Computed values

Calculations on the gas-phase formation of In(CH3)2(OOH) and CH4 from In(CH3)3 and H2O2 by protonolysis with transition-state theory with Eckart tunneling on PBE0-D3(BJ)//ωB97X-D3(BJ) (remark: the same calculation in ωB97M-V missed its lab check on rates) yield a log10 of the rate constant in cm³ molecule⁻¹ s⁻¹ (100 °C, high-pressure limit) of -17.3, a log10 of the rate constant in cm³ molecule⁻¹ s⁻¹ (200 °C, high-pressure limit) of -16.7, a log10 of the rate constant in cm³ molecule⁻¹ s⁻¹ (300 °C, high-pressure limit) of -16.2 and a log10 of the rate constant in cm³ molecule⁻¹ s⁻¹ (400 °C, high-pressure limit) of -15.8.